Computed values

ZrS2 (space group P21/c) / AM05 (remark: doubtful: it includes the strain energy of another functional's geometry) / total-energy difference E − E_P42/nmc: -169.3 meV atom⁻¹